We ran r2SCAN + Boltzmann transport with a constant mean free path on MnP-type PtSi (at the r2SCAN equilibrium geometry, lattice constants ordered b < a < c) (remark: this method missed its lab check; the lattice has imaginary phonons at 295 K in one or more functionals; the mean Hall coefficient's sign depends on the scattering that is assumed; the bands' parts of the mean Hall coefficient nearly cancel, so unequal scattering could change even its sign) and found that its low-field Hall coefficient R0 for H ∥ a at T = 295 K is 1.37 ×10⁻¹⁰ m³/C, its ordinary Hall coefficient for B ∥ b and ωcτ ≪ 1 at 295 K (RH < 0 for electrons) is -4.18 ×10⁻¹⁰ m³/C, its low-field ordinary Hall coefficient RH at 295 K for B ∥ c is 0.551 ×10⁻¹⁰ m³/C and its ordinary RH at 295 K (low-field limit, directional average, negative if electron-like) is -0.754 ×10⁻¹⁰ m³/C.

We ran LAK + Boltzmann transport with a constant relaxation time on tetragonal Ru2YGe2 in I4/mmm (DFT-r2SCAN optimised crystal structure) (remark: the same calculation in r2SCAN missed its lab check on Hall coefficients for a constant mean free path) and found that its low-field Hall coefficient R0 for H ∥ a at T = 295 K is 3.07 ×10⁻¹⁰ m³/C, its low-field ordinary Hall coefficient RH at 295 K for B ∥ c is 0.621 ×10⁻¹⁰ m³/C and its ordinary RH at 295 K (low-field limit, directional average, negative if electron-like) is 2.26 ×10⁻¹⁰ m³/C.